Calculated properties

crystal; space group; case; method; remark; result
clean (0001) facet of α-Al2O3; -; reaction Al* + 3 HCl(g) + 2 THF(g) → Al vacancy holding 3 H + AlCl3(THF)2(g) at a top Al atom (originally bonded to 3 O), A = 1.37 nm² per surface cell; ωB97M-V//r²SCAN+rVV10; not checked against measurements; energy change of the overall reaction per etched atom -3.66 eV
chlorine loss from adsorbed SiCl3 (SiCl3* → SiCl2* + Cl*) on the Mo/Si-terminated (110) slab of tetragonal MoSi2; -; -; RPBE//rev-vdW-DF2; not checked against measurements; ΔE of reaction with adsorbates at infinite separation -0.32 eV
In2S3 bilayer (α-In2Se3 type) with the upper layer fourfold side down on the lower layer fourfold side up, sliding from AcBbA BcCaB to AcBbA CaAbC; -; with -4% biaxial strain applied, stacking notation starts at the bottom, capitals mark anions; rev-vdW-DF2; "not checked against measurements; a layer's own planes slip at some shifts, so it may keep its form only by symmetry"; "in-plane lattice constant held at that of the equally strained single layer 3.735 Å; change in the electrostatic potential step (top vacuum minus bottom vacuum) 10.6 mV; 2D ferroelectric polarization (half the magnitude of the out-of-plane dipole change per area on switching) 0.047 pC/m; maximum interlayer shear stress 294 MPa"
B on Si's site with added H near the interface of Si4O5N2 on Si(001); -; 3.5 Å into the Si from interface 1; DFT (r2SCAN); "one site in one model; shallow levels aren't counted"; equilibrium charge state for any Fermi level position in the Si gap 0.00 e
hydroxylated anatase TiO2(001) at a terminal OH coverage of 4.7 nm⁻²; -; "S atom (in CH3O3S; bonded to 3 O and C) of reacted MeSO3H (split into CH3O3S (on Ti) and H (on O)), surface coverage 0.78 nm⁻²"; HSE06 ΔSCF on r²SCAN+rVV10 geometries; "its lab check passed, but had no case like this; the real surface's full reconstruction is left out; other products may be lower"; EB(S 2p3/2) (adsorbate-free surface E_vac = 0, calibrated to one experimental line) 174.46 eV
CCHCHCHC* → CCHCHCC* + H* on the Si-terminated Mo5Si3(110) surface; -; -; harmonic transition-state theory on optB88-vdW//rev-vdW-DF2; "the same calculation in rev-vdW-DF2 missed its lab check on barriers; the barrier may be too low, as DFT didn't follow the whole path; a much lower path may exist"; "log10(kf/s⁻¹) at 200 °C -0.4; log10(kf/s⁻¹) at 300 °C 2.2; log10(kf/s⁻¹) at 400 °C 4.0; log10(k_rev/s⁻¹) at 300 °C, per site at unit coverages 3.9"
bixbyite indium(III) oxide; -; Mg–Ge defect pair (Mg_In–Ge_In), charge +1, spin 1/2, on the In site with 6 O at a mean 2.18 Å and the In site with 6 O at a mean 2.19 Å, about C1 symmetry, nucleus: Ge with 6 O at 1.91 to 1.98 Å, part of the defect, 5.12 Å from the atom with the most spin; r²SCAN on HSE06 geometries; "a lower, rearranged state exists; the isotropic part lacks core polarization"; "⁷³Ge Fermi contact hyperfine interaction 0.32 MHz; uniaxial part (A∥ − A_iso)/2 of the Ge-73 hyperfine tensor -0.02 MHz"
gaseous Sn(iPr); -; name: isopropyltin; binary-encounter-Bethe (BEB) theory on G0W0 levels//ωB97X-D3(BJ); not checked against measurements; peak position of the electron-impact ionization cross section 60 eV
O(2×2)/Ru(0001) surface with hcp-site O at 1/4 ML coverage; -; "surface Ru atom (bonded to 9 Ru, and to O of the adsorbate; 1.2 Å below the adsorbate-free surface's top heavy atom) beside intact adsorbed BuPO3H2, surface coverage 0.57 nm⁻²"; RPBE ΔSCF on r²SCAN+rVV10 geometries; its lab check passed, but had no case like this; "EB(Ru 3d5/2) (EF = 0, calibrated to one experimental line) 279.82 eV; EB(Ru 3d5/2) − EB(substrate Ru 3d5/2) -0.17 eV"
dissociation of Al(CH3CH(CH2)CH3)3* into Al(CH3CH(CH2)CH3)2* and CH3CH(CH2)CH3* on Al-terminated RuAl(100); -; -; RPBE//rev-vdW-DF2; the reactant is unbound in this method, so this means little; activation energy (Ea) relative to the adsorbed reactant state 0.34 eV
bond scission in Ta(CH3OH)(CH3O)4(NH2)* to give Ta(CH3O)4(NH2)* and CH3OH* on the N-terminated ε-TaN(10-11) slab; -; -; rev-vdW-DF2; -; "transition-state Ta–O bond length for the bond being broken 2.73 Å; ν_imag of the transition state (magnitude, slab frozen) 70 cm⁻¹; net QTAIM charge on the adsorbate in the transition state -0.70 e; ZPE correction to the forward barrier -0.03 eV"
a shorted capacitor of tetragonal (P4mm) PbZr0.5Ti0.5O3 (001) between Ir-ended IrAl(001) electrodes; -; 16 cation planes thick, ending in (Zr,Ti)O2 below and PbO above, ordered alloy, CsCl-type IrAl strained to fit the film, abrupt single-domain model, at the top electrode; TASK on r²SCAN+rVV10 geometries; "the same calculation in r2SCAN+rVV10 missed its lab check; the electrode is strained by up to 5.7%; sensitive to the k-mesh; carriers spilled into the film in r2SCAN+rVV10, so barriers and fields reflect a pinned band edge, not the interface; includes any change in the interface's bonding"; change in the interfacial barrier EC − EF on ferroelectric switching (P away from minus toward the electrode) 0.07 eV
gallium nitride (GaN); -; Si–Mg defect pair (Si_Ga–Mg_Ga), charge 0, C1 symmetry, local vibrational mode: the 7th highest of 9, in a phonon gap; DFT (r2SCAN); -; "kinetic energy distribution (KED) fraction for the Si atom in the defect 0.31; fractional contribution to the mode kinetic energy from a Mg atom in the neighbourhood of the defect 0.20; normalized kinetic energy distribution (KED) weight in the mode for a neighboring N atom 1.74 Å away from the defect's Si 0.09; fraction of the mode's kinetic energy on an N atom 1.79 Å from the defect's Si (larger fraction of 2 such atoms) 0.05; normalized kinetic energy distribution (KED) weight in the mode for a neighboring N atom 1.78 Å away from the defect's Si 0.05; mode kinetic energy fraction on N at 1.79 Å from the defect Si atom (lower value of 2 such neighbors) 0.05"
subsurface interstitial N under the Si-terminated IrSi(011) surface; -; axes b < a < c, the most weakly bound atom of an adsorbed layer of 5.1 N atoms/nm² (4 per cell), with the others left on the surface, most stable site 2.15 to 4.3 Å deep; r²SCAN+rVV10 on rescaled rev-vdW-DF2 geometries; "the same calculation in rev-vdW-DF2 missed its lab check on pure metals; the layer reconstructs the surface, and other reconstructions may be lower; a whole plane shifted sideways, so it may depend on the slab's size; reference state: metastable, as a structure with two adatoms bonded lies lower"; energy relative to adsorbed N 0.85 eV
diffusion of Co along the Σ11 (332)[1-10] symmetric tilt GB in fcc Cu; -; -; RPBE; the same calculation in r2SCAN missed its lab check; "activation enthalpy of diffusion in the [1-10] direction, including any defect formation enthalpy 1.16 eV; activation enthalpy of diffusion in the [11-3] direction, including any defect formation enthalpy 1.34 eV; change in diffusion activation energy from bulk to boundary (direction of lowest activation energy) -0.68 eV; difference between grain-boundary and bulk activation energies plus segregation energy (lowest-barrier direction) -0.68 eV"
calcium fluoride (CaF2); Fm-3m, #225; H–La defect pair (H_i–La_Ca), charge 0, C4v symmetry, local vibrational mode: the 2nd highest of 2, 2-fold degenerate; DFT (r2SCAN); -; kinetic energy distribution (KED) fraction for the H atom in the defect 0.95
amorphous As2Se3; -; one NH3 molecule; transition-state theory on r²SCAN+rVV10; "not checked against measurements; a learned potential made the glass; uncertain by an order of magnitude or more; a real film may be far more permeable; in some cells one of the path's saddles is unconfirmed, so the barrier may be too low, or a lower path may be missing"; "log10 of the permeation coefficient in mol/(m·s·Pa) (low-pressure limit, 200 °C, median of 5 cells) -20.0; log10 of the permeation coefficient in mol/(m·s·Pa) (low-pressure limit, 400 °C, median of 5 cells) -18.4"
one Pd atom replacing an N atom in the topmost plane of the TiN(100) surface; -; structural relaxation displaces palladium from the site; rev-vdW-DF2; -; "height of Pd relative to the top atomic plane of the clean surface 1.33 Å; off-site displacement of Pd 1.33 Å; Pd–Ti nearest-neighbour distance 2.67 Å; AIM atomic charge q_Pd -0.98 e; maximal displacement magnitude among host atoms 0.13 Å"
reaction Al(CH3CH(CH2)CH3)2(N(CH3)2)* → Al(CH3CH(CH2)CH3)2* + N(CH3)2* on Al-terminated D023-ZrAl3(110); -; -; r²SCAN+rVV10//rev-vdW-DF2; this method puts whole depositions too far uphill; ΔE of reaction with adsorbates at infinite separation -0.41 eV
reaction Ir(CH2CHCHCH2)(Cp)* → Ir(CH2CHCHCH2)* + (Cp)* on Ir(211); -; -; rev-vdW-DF2; "this method missed its lab check; DFT didn't follow the whole path"; "activation energy (Ea) relative to the adsorbed reactant state 0.04 eV; transition-state level on the energy profile, with the gas-phase reactant as zero -4.42 eV"
monoclinic zirconium dioxide; P2_1/c, #14; La–Cl defect pair (La_Zr–Cl_O), charge +1, spin 1/2, on the O site with 3 Zr at a mean 2.09 Å, about C1 symmetry, nucleus: Cl with 2 O at 2.35 to 2.68 Å, 3 Zr at 2.49 to 2.97 Å and 1 La at 2.84 Å, part of the defect, 2.35 Å from the atom with the most spin; hybrid DFT (HSE06); "this charge is never the stable one; the isotropic part lacks core polarization; in a test radical the isotropic part was over 25% off the all-electron value"; "³⁵Cl HFC tensor principal component (smallest in magnitude) 42.7 MHz; intermediate-magnitude principal value of the ³⁵Cl hyperfine tensor 43.1 MHz; ³⁵Cl principal hyperfine coupling constant of largest magnitude 127 MHz"
amorphous indium gallium oxide with an atomic In:Ga ratio of 1:5; -; "Ga atom (bonded to 5 O; to 4 O without the defect; 3.36 Å from the defect) at an O vacancy holding one H (charge -1; as H on metal; the missing O was bonded to 3 Ga; nearest metals Ga at 1.4 Å, Ga at 1.9 Å, Ga at 2.0 Å, Ga at 3.2 Å and Ga at 3.5 Å)"; HSE06 on r²SCAN geometries; "such values missed their lab check; a learned potential made the glass; metals trap two of the electrons, and in HSE06 such forms are almost never as stable as charge +1"; ⁷¹Ga QCC (C_Q) -12.9 MHz
clean (111) surface of gold; -; band of the umbrella of CH3 bonded to N (one mode per cell) at the reacting site after the step SiMe3(NMe2) → SiMe3* + NMe2*, A_cell = 1.2 nm²; r²SCAN+rVV10; "such values missed their lab check in r2SCAN+rVV10; the real surface's full reconstruction is left out; the product may have lower forms"; "band position (harmonic approximation) 1404 cm⁻¹; harmonic vibrational frequency upon H-to-D isotopic substitution 1027 cm⁻¹"
orthorhombic Hf0.5Zr0.5O2 between TiN(111) electrodes with 5.6 more O per nm²; -; "Zr atom (bonded to 8 O at 2.01 to 2.44 Å; bonded to the added O; 2.8 Å into the orthorhombic Hf0.5Zr0.5O2 from the electrode's outer plane that the polarization points away from) at interstitial O (1.5 Å into the orthorhombic Hf0.5Zr0.5O2 from the electrode's outer plane that the polarization points away from) in a stack"; r²SCAN ΔSCF; "atoms' shifts narrowly missed their lab check; one small model of the interface; the oxide has a head-to-head domain wall; includes a wider rearrangement of the stack; atoms move off their sites; a final state screened by an electron from the metal, up to 1 eV under the poorly screened one; the oxide's binding energies are probably too high"; Zr 3d binding-energy shift from gaseous ZrF4 (Fermi-level reference for the solid, vacuum-level reference for the gas) -9.23 eV